Calculated properties

1. a-Si3N4 with 4.3 NH2/nm² and 4.3 NH/nm², reaction Ru(chd)(CO)3 → Ru(chd)(CO)2* + CO (Ru(chd)(CO)3 = tricarbonyl(1,3-cyclohexadiene)ruthenium) at a full inhibitor layer of butanal (bound by butanal → C4H8O*; 0.9 per nm²), cell footprint 1.16 nm², gas pressure set to 10 Pa: transition-state theory on HSE06-D3(BJ)//r2SCAN+rVV10 (remark: not checked against measurements; an unconfirmed saddle; its edge-sharing tetrahedra may be unusually reactive; one patch of a glass that a learned potential made; the slab has a lower form; with estimated vibrations) Arrhenius activation energy referenced to the adsorbed state at 250 °C 1.69 eV, log10 of the surface reaction rate constant relative to the adsorbed state, k in s⁻¹, T = 250 °C -3.2, log10 of the backward rate constant (s⁻¹) at 250 °C 4.1, lg of the reactive collision probability at the surface at 250 °C -13.6
2. amorphous In-Ga oxide (In:Ga = 1:1), Ga atom (neighbours O at 1.86, 1.86, 1.90, 1.91 and 2.13 Å; nearest metal In at 2.99 Å; 3.01 Å from the defect) at an O vacancy (charge +2; the missing O was bonded to 1 In and 2 Ga; nearest metals Ga at 1.7 Å, Ga at 1.8 Å, In at 2.1 Å, Ga at 3.0 Å and Ga at 3.2 Å): r2SCAN ΔSCF (remark: not checked against measurements; a learned potential made the glass; without the cell's charged background, about 0.2 eV higher per unit of positive charge) Ga 2p BE shift vs. mean Ga BE of the defect-free film -0.69 eV
3. interstitial H near the interface of amorphous Al2O3 on amorphous In3GaZn2O8, 2.5 Å into the amorphous In3GaZn2O8 from interface 1, bonded to 1 O at charge +1, bonded to 1 O at charge -1: r2SCAN meta-GGA (remark: one site in one model; shallow levels aren't counted) thermodynamically stable charge state for all Fermi levels in the gap of amorphous In3GaZn2O8 1 e
4. Ga–As bond scission in Ga(OH)2(H2O)-AsH2, a molecular model of GaAs, via acidic hydrolysis with H3O⁺ in water, hydrolysis reaction, 2 additional explicit waters, etchant concentration 1 mol/L: ωB97M-V/SMD//B3LYP-D4 (remark: this method missed its lab check; includes the metal's uptake of water; the metal may hold too few waters) relative electronic energy of the pre-reactive complex (separated reactants set to zero) -89.7 kJ mol⁻¹, electronic energy of the first transition state relative to the separated reactants (3 H transfers) -6.2 kJ/mol, electronic energy of the intermediate relative to the separated reactants (with the bond whole and no new group other than water on the metal) -48.9 kJ/mol, electronic energy of the gallium–arsenic bond cleavage transition state (TS2) referenced to the infinitely separated reactants -52.2 kJ mol⁻¹, relative electronic energy of the product complex (separated reactants set to zero) -54.2 kJ mol⁻¹